Calculated properties

Within PET-MAD-S 1.6 (machine-learned potential), Ga4Ag3PdSrBa [I212121, #24] is found to have a B0 of 60 GPa.
Within HSE06, the (11-20) surface of SrIn2P2 [R-3m] (8.2 Å film) is found to have an electron affinity χ of 2.77 eV.
Within HSE06, a neutral Sb monovacancy in Pd4Mg3Sb [R-3m, #166] (pure-element reservoirs, 32-atom supercell) (remark: doubtful: it includes the strain energy of another functional's geometry) is found to have a formation energy of 2.52 eV.
Within GGA-PBEsol, NiCuRuW [Pmmm, #47] is found to have a S-wave velocity of the polycrystalline material of 2.699 km s⁻¹ and a ΘD (elastic) of 386.9 K.
Within r²SCAN, a (110)-oriented film of ZnEr (thickness ≈ 7 Å) is found to have an electronic DOS in a window of about ±0.2 eV centered on the Fermi energy of 1.861 states/eV per atom, a spin polarization near the Fermi level of -61.54 % and a largest local spin magnetic moment μ_spin of 2.918 μ_B.
Within HSE06, rutile GeO2 is found to have a calculated maximum gap around the Fermi energy of 3.776 eV and a calculated energy separation between the highest filled and lowest empty states of 3.776 eV. As measured, it has a band gap of 4.6 eV (rutile).
Si substituting for Al in Al3Pd2Ce [P6/mmm, #191] (16.7% Si doping) was studied in GGA-PBEsol, where its a-axis length equals 5.358 angstrom, its unit-cell edge length c equals 4.175 angstrom, its average distance from the impurity site to the 8 nearest atoms equals 2.624 angstrom and its change in cell volume per atom equals -1.545 %.
AlPdZrLi [F-43m, #216] was studied in optB88-vdW, where its calculated maximum gap around the Fermi energy equals 0.823 eV and its calculated energy separation between the highest filled and lowest empty states equals 0.823 eV.
Al substituting for Ga in GaRh4Sc3 [R-3m, #166] (on 1 of 4 sublattice sites) was studied in r²SCAN+rVV10, where its electronic DOS in a window of about ±0.4 eV centered on the Fermi energy equals 0.299 states/eV per atom.
Within LDA, a two-dimensional crystal of TlCaTeI [R3m, #160] (1 monolayer) (remark: doubtful) is found to have an ionization potential of 6.08 eV.
The (0001) facet of Cu2Ir [P-3m1, #164] (slab thickness = 18.8 Å) was studied in WC, where its calculated electronic band gap equals 0.00 eV.
The (11-20) facet of Zn2Ca2SrSi2 [R-3m, #166] (slab thickness = 4.2 Å) was studied in HSE06 (remark: doubtful: it includes the strain energy of another functional's geometry), where its γ_surf equals 0.85 J/m².
Within GGA-PBEsol, Pt substituting for Ni in half-Heusler MnNiSb [F-43m, #216] (on 1 of 8 sublattice sites) is found to have an a-axis length of 5.864 angstrom, an average distance from the impurity site to the 8 nearest atoms of 2.623 angstrom and a change in cell volume per atom of 2.255 %.
SrLaIn [P63/mmc] was studied in PET-MAD-S 1.6 (machine-learned potential) (remark: without LO-TO splitting), where its highest-frequency Γ mode without LO–TO splitting equals 142 cm-1.
Li substituting for Ag in Ba2AgZn4Al3 [P-4m2] (1 in 4) was studied in GGA-PBEsol, where its electronic DOS in a window of about ±0.4 eV centered on the Fermi energy equals 0.529 states/eV per atom.
Within r²SCAN, the (11-20) facet of ordered Cd0.25Hg0.75Te [R3m, #160] (slab thickness = 6.9 Å) is found to have an electron affinity χ of 4.00 eV.
A neutral S vacancy (site 4 of 4) in TiSnS4 [P-3m1] (36-atom cell) was studied in r²SCAN+D3(BJ), where its total spin moment ms of the cell equals 2 μ_B and its largest local spin magnetic moment μ_spin equals 0.502 μ_B.
Within GGA-PBEsol, PdCo [P3m1, #156] is found to have an electronic DOS in a window of about ±0.4 eV centered on the Fermi energy of 1.054 states/eV per atom, a spin polarization near the Fermi level of -48.92 % and a largest local spin magnetic moment μ_spin of 1.884 μ_B. In experiments on PdCo (phase not stated), the ordered moment is 1.97 μB (for Co, neutron diffraction).
Within HSE06, Ni substituting for Sn in rutile SnO2 [P42/mnm] (1 in 8) (remark: doubtful: it includes the strain energy of another functional's geometry) is found to have a substitution energy E_sub of 4.50 eV.
Within LDA, the (11-20) facet of Al3GaInSb5 [R3m, #160] (slab thickness = 8.8 Å) is found to have an electron affinity χ of 4.24 eV.
The (101) surface of W3MoCr2 [P4/mmm] (11.6 Å film) was studied in BLYP, where its calculated electronic band gap equals 0.00 eV.
The (010) surface of K2AgAuS2 [C2/m] (12.6 Å film) was studied in r²SCAN+D4, where its ionization potential equals 4.78 eV.
Mo2Si [I4/mcm, #140] was studied in HSE06, where its electronic DOS in a window of about ±0.4 eV centered on the Fermi energy equals 0.557 states/eV per atom.
SnAg2Mg [P4/mmm, #123] was studied in HSE12s, where its electronic DOS in a window of about ±0.4 eV centered on the Fermi energy equals 0.254 states/eV per atom.